Computed values

formula; space group; system; functional; DOS within ~0.2 eV of EF [states/eV per atom]; strain energy per atom [meV/atom]; uniaxial tensile stress (negative in compression) [GPa]
TiVGe; I4/mmm; uniaxial strain ∥ [100]: +0.5%; DFT (r2SCAN); 0.520; 0.043; 0.194